Formula; Symmetry; Case; Functional; Theoretical band gap Eg [eV]
tetragonal palladium telluride (Pd4Te); P-421c; (001) face, 8.6 Å film; PBEsol+DMFT; 0.00